DFT results

compound  space group  system  functional  remark  result
In2TiC  P3m1  -  r²SCAN  -  cell volume per atom 18 Å³/atom
HfMg  P-3m1  spin-paired calculation  r²SCAN  -  cell volume per atom 23 Å³/atom
CrFeP  P-62m  -  r²SCAN  -  bulk modulus K 167 GPa
VMg2Se4F  P63/mmc  -  r2SCAN+rVV10  -  theoretical bandgap energy 0.0 eV
V2O5  I-42d  -  r2SCAN+rVV10  -  net spin moment 0.0 μ_B/atom
Sn3Ga2O9  R-3c  spin-paired calculation  r2SCAN+rVV10  -  formation energy -2.0 eV/atom
ZrGe3  Cmcm  -  r²SCAN  -  formation energy -0.3 eV/atom
Zn3Hf (101) surface  I4/mmm  -  r²SCAN  -  vacuum work function 4.0 eV
CrMg3Se4  Pm-3m  -  r²SCAN  -  cell volume per atom 20 Å³/atom
SnCa3O4  P-1  -  r²SCAN  -  density 4.14 g/cm³; ΔE vs. competing phases 99 meV atom⁻¹; atomization energy per atom 5.31 eV/atom
GeIr2O7  P21/c  -  r2SCAN+rVV10  -  density 9.36 g/cm³; ΔE vs. competing phases 50 meV atom⁻¹; atomization energy per atom 5.04 eV/atom; total DOS at the Fermi energy 0.25 per eV per atom
Be2CON2  P63mc  -  r2SCAN+rVV10  -  cell volume per atom 6 Å³/atom
Ni2Cu2O5  C2/m  -  r2SCAN+U  -  net spin moment 0.2 μ_B/atom
YAP (AlYO3)  -  -  r²SCAN  -  net spin moment 0.0 μ_B/atom
InBH4  Cmcm  -  r²SCAN  the crystal is unstable  ΔE for H2 release -0.30 eV per molecule
Hf2CO2  P63/mmc  -  r2SCAN+rVV10  -  density 11.17 g/cm³; ΔE vs. competing phases 307 meV atom⁻¹; atomization energy per atom 7.82 eV/atom
CaLiAs  P4/nmm  -  r²SCAN  -  formation energy -1.2 eV/atom
Ca3LaGaSb4  C2/m  -  r²SCAN  -  net spin moment 0.0 μ_B/atom
VMg4O5  I4/m  start: HSE06  spin-polarised G0W0@HSE06 (with PBEsol+U's spin-orbit coupling added)  -  HSE06+G0W0 band gap with spin-orbit coupling 4.30 eV; conduction band edge spin splitting (HSE06+G0W0 with SOC) 0.00 eV; HSE06+G0W0+SOC energy of the lowest empty d level relative to the conduction band minimum 1.77 eV
SiAs2S5  P21/c  -  r2SCAN+rVV10  -  formation energy -0.4 eV/atom
PdMn2 (211) surface  Fd-3m  -  r²SCAN  perhaps lowered by a distortion  surface energy γ 0.4 J m-2
CoO2H (01-12) surface  R3m  spin-paired calculation  r2SCAN+rVV10  may be polar  surface energy γ 1.5 J m-2
Sc3CuO6  Cmmm  -  r²SCAN  -  density 4.28 g/cm³; ΔE vs. competing phases 44 meV atom⁻¹; atomization energy per atom 6.31 eV/atom
gray As  -  start: HSE06  G0W0@HSE06 with spin-orbit coupling  -  classification margin from one-shot GW 0.50 eV; E_inv (G0W0, negative for inverted bands) -2.09 eV; lasting inversion energy from one-shot GW -0.50 eV
Sc2SeS  R3m  (01-12) surface  r²SCAN  -  surface energy γ 0.9 J m-2
PdNi2Fe2As4  Cm  -  r2SCAN+rVV10  -  density 7.84 g/cm³
Ni9Ge  P4/mmm  -  r²SCAN  -  bulk modulus K 212 GPa
NbFe6Ga3Al2  P2/m  -  r²SCAN  -  shear modulus μ 56 GPa; Young's modulus (Y) 146 GPa
Sn12Rh4TiCa3  P42/mcm  -  r²SCAN  the magnetic order is undecided  maximum local magnetic moment 0.81 μB; net magnetization 0.00 T; modulus of the electron spin polarization P(E_F) 0.00 %
Cu2YSi  Cmcm  spin-paired calculation  r²SCAN  -  theoretical bandgap energy 0.0 eV
Ru3V  Pm-3m  -  r²SCAN  -  cell volume per atom 13 Å³/atom
monoclinic GaTlSe2  -  -  DD-r2SCANH with spin-orbit coupling  -  DD-r2SCANH minimum direct gap minus fundamental gap 0.09 eV